Computed values

According to r2SCAN, double perovskite TaAlSr2O6 (600 K) has a volumetric heat capacity at constant volume of 3.25 MJ/(m³ K).
According to r2SCAN, PtSrSbO6 (P312, trigonal) (300 K) has a v_median of heat carriers along the axis of largest κ of 1.9 km/s and a median heat-carrier lifetime in the most thermally conductive direction of 12 ps.
At the r2SCAN level, zircon-type LuPO4 (I41/amd) shows an electron–LO-phonon coupling constant α_e of 2.07, an electron-polaron binding energy E_b of 141 meV, an e⁻ polaron eff. mass of 0.71 m₀, a hole Fröhlich parameter α_h of 5.58 and a mean polar LO phonon energy of 67 meV.
According to r2SCAN, GaAsO4 (I4_1md, tetragonal) has a one-dimensional rms displacement of Ga atoms at 0 K of 0.035 Å, a one-dimensional rms displacement of As atoms at 0 K of 0.032 Å and a one-dimensional rms displacement of O atoms at 0 K of 0.050 Å.
According to r2SCAN, Sr7CaPd2O12 (R32) has an elastic constant C11 of 174 GPa, an elastic constant C12 of 70.4 GPa, an elastic constant C13 of 64.1 GPa, an elastic constant C33 of 227 GPa, an elastic constant C44 of 63.9 GPa and an elastic constant C14 of 5.8 GPa.
At the r2SCAN level, C15 Au2Na shows a SC transition temperature (mu star = 0.10) of 0.00 K and a SC transition temperature (mu star = 0.16) of 0.00 K.
At the r2SCAN with spin–orbit coupling level, electrons in AlSnSe2 (I4/mcm) (remark: The undoped crystal's own electrons and holes change the coefficient by 10 μV/K or more up to 10²¹ per cm³ at 300 K, up to 10²¹ at 600 K and up to 10²¹ at 900 K, and the second set's often at heavier doping and lower temperature too. Those values hang on the overlap, and on giving electrons and holes the same relaxation time. r2SCAN can close a real gap. HSE06 gives these bands no gap) shows an absolute Seebeck coefficient S(T = 300 K) at doping level N = 1e+18 cm⁻³ of -5 μV K⁻¹, an absolute Seebeck coefficient S(T = 300 K) at doping level N = 1e+19 cm⁻³ of -5 μV K⁻¹, an absolute Seebeck coefficient S(T = 300 K) at doping level N = 1e+20 cm⁻³ of -5 μV K⁻¹ and an absolute Seebeck coefficient S(T = 300 K) at doping level N = 1e+21 cm⁻³ of -2 μV K⁻¹.
At the r2SCAN level, pyrite-type NiP2 shows a mean coefficient of linear thermal expansion at 100 K of 2.3 ppm/K, a mean coefficient of linear thermal expansion at 200 K of 5.8 ppm/K, a mean coefficient of linear thermal expansion at 300 K of 7.3 ppm/K, a mean coefficient of linear thermal expansion at 400 K of 8.0 ppm/K, a mean coefficient of linear thermal expansion at 500 K of 8.3 ppm/K and a mean coefficient of linear thermal expansion at 700 K of 8.6 ppm/K.